DFT results

compound, space group, case, functional, remark, enthalpy of formation [eV per atom], measured
CdSn4S3Te2, R3m, -, PBE, -, -0.35, -
Nb3Ta3C2N, P3, -, PBEsol, -, -0.77, -
Cd4PTe2Br, Pmm2, -, PBEsol, -, -0.30, -
SnO2, P4_2/nmc, -, revPBE, -, -1.30, "SnO2 (rutile, P42/mnm): formation enthalpy -2.006 eV/atom"
Ti2HfPb3O9, P4/mmm, -, r2SCAN, doubtful: it includes the strain energy of another functional's geometry, -2.65, -
Th2BiN2, I4/mmm, -, PBEsol, -, -1.57, -
TiGeO4, P21/c, -, PBE, -, -2.29, -
Hg2Ge2N3Cl3, R3, -, PBEsol+D3, doubtful: it includes the strain energy of another functional's geometry, -0.07, -
ordered Cd0.5Zn0.5Se0.5Te0.5, I-4m2, -, PBE, -, -0.53, -
PdLiNaH4, I-4m2, -, PET-OMAD-S (machine-learned potential), -, -0.28, -
Mn4Sc5Si6, Immm, -, PBE, -, -0.63, -
SnMnF4, C2/c, -, PBE+U, -, -2.69, -
6H-SiC, -, "initial space group P63mc, form 2", PBE, doubtful: it includes the strain energy of another functional's geometry, -0.24, "formation enthalpy -65.2 kJ/mol, or -0.338 eV/atom (6H, 298 K)"
ordered In0.75Ga0.25Te0.5Se0.5, P3m1, -, optB88-vdW, doubtful: it includes the strain energy of another functional's geometry, -0.40, -
SnHf2Ba3O9, P4/mmm, -, PBE, -, -2.98, -
Zr2CN, Fmmm, -, PBEsol, -, -1.50, -
BiSbSeTe2, Cm, -, PET-OMat-S (machine-learned potential), -, -0.22, -
TiZr2Se6, R-3, -, PET-MAD-S 1.6 (machine-learned potential), doubtful: it includes the strain energy of another functional's geometry, -1.46, -
Sn3ZrS4Se4, P3m1, -, PET-MAD-S 1.6+D3(BJ) (machine-learned potential), -, -0.79, -
cubic Hf3N4, I-43d, -, PBE, doubtful: it includes the strain energy of another functional's geometry, -1.57, -
Zn5Ni3O8, P3m1, -, PBE+U, -, -1.49, -
Hf3SnO8, Pmm2, -, RPBE, doubtful: it includes the strain energy of another functional's geometry, -2.72, -
ZnSiO3, C2/m, -, LAK, doubtful: it includes the strain energy of another functional's geometry, -2.32, ZnSiO3 (phase not stated): formation enthalpy -1232 kJ/mol (298 K)
Ni4Dy3As4, Pmmm, -, PBE, -, -0.90, -